Simulation summary

| compound | system | method | Hirshfeld partial charge on indium [e] | Hirshfeld charge on each isopropoxo ligand [e] | Hirshfeld ρs(In) | Hirshfeld spin population on each isopropoxo ligand |
|---|---|---|---|---|---|---|
| gaseous In(OiPr)3⁻ | doublet, anion of: triisopropoxoindium | ωB97X-D3(BJ) | 0.40 | -0.47 | 0.69 | 0.10 |